Crystal & System & Method & Remark & Result \\
\hline
Si(100)(2×1) saturated with one OH/H pair per dimer (all OH on one side of the row) & reaction OH* + BuSH → SBu* + H2O (BuSH = butanethiol), A = 1.18 nm² per cell & rev-vdW-DF2//r²SCAN+rVV10 & r2SCAN+rVV10 missed its lab check on barriers & Ea from the adsorbed state 0.99 eV; apparent barrier (transition state vs. separated reactants) 0.34 eV \\
a-SiO2 slab with 4.1 surface OH per nm² & reaction O-H* + HfI4 → O-HfI3* + HI, A = 1.45 nm² per cell & optB88-vdW//r²SCAN+rVV10 & r2SCAN+rVV10 missed its lab check on barriers; one patch of a glass that a learned potential made; the adsorbed and transition states count from slightly different forms of the surface; the slab has a lower form & Ea from the adsorbed state 0.49 eV \\